First-principles data

[DFT (PBE)] Sn2O3 in C2/m, No. 12: formation energy = -1.46 eV/atom
[r2SCAN+U] MoY2Li2O5 in P-1, No. 2: formation energy = -2.77 eV/atom
[DFT (r2SCAN)] CuTbGe in P6_3/mmc, No. 194, ISPIN = 1: formation energy = -0.78 eV/atom
[DFT (PBE)] GdRh2Si2 in I4/mmm: formation energy = -1.11 eV/atom
[DFT (r2SCAN)] RuTiO4 in Cmmm, No. 65: formation energy = -2.20 eV/atom
[DFT (r2SCAN)] Co12Mn5Y2 in R-3m, No. 166: formation energy = -0.05 eV/atom
[r2SCAN+U] low-cristobalite AlPO4: formation energy = -2.95 eV/atom [experimental value: AlPO4 (phase not stated): formation enthalpy = -1733.8 kJ/mol (single crystal, 298 K)]
[DFT (r2SCAN)] MgMnGa in P21/m: formation energy = -0.16 eV/atom
[r2SCAN+rVV10] HgTlF2 in P4/nmm, No. 129: formation energy = -1.63 eV/atom
[DFT (r2SCAN)] Cs2HgCdF6 in Fm-3m: formation energy = -2.46 eV/atom
[DFT (PBE)] RuSr2Si3 in Fmmm, No. 69: formation energy = -0.37 eV/atom
[r2SCAN+rVV10] AuNO3 in I-42m, No. 121: formation energy = -0.07 eV/atom
[DFT (r2SCAN)] CuCd2AlTe4 in I-4: formation energy = -0.49 eV/atom
[DFT (r2SCAN)] Rb3Mn2P2F in I4/mmm: formation energy = -1.19 eV/atom
[r2SCAN+U] Mg3V2O5 in R3m: formation energy = -2.67 eV/atom
[DFT (r2SCAN)] Er7Si2Po2 in Imm2: formation energy = -0.77 eV/atom
[DFT (r2SCAN)] Ru3LuSi2 in P6/mmm, No. 191: formation energy = -0.66 eV/atom
[DFT (r2SCAN)] RuCoSr2O6 in P-1, No. 2: formation energy = -2.08 eV/atom
[DFT (PBE)] SrTiO3 in Imma: formation energy = -3.14 eV/atom [experimental value: SrTiO3 (Pm-3m): formation enthalpy = -1672.4 kJ/mol (298 K)]
[r2SCAN+U] MoScO3 in R3c, No. 161: formation energy = -2.91 eV/atom
[DFT (r2SCAN)] Ni2PaB2C in I4/mmm, No. 139: formation energy = -0.53 eV/atom
[DFT (r2SCAN)] YbPSO7 in P1, No. 1: formation energy = -2.31 eV/atom
[r2SCAN+U+rVV10] MnNiTl2Br6 in P2_1/c, No. 14: formation energy = -0.93 eV/atom
[hybrid DFT (HSE06)] Cu2TiO3 in C2/m: formation energy = -1.81 eV/atom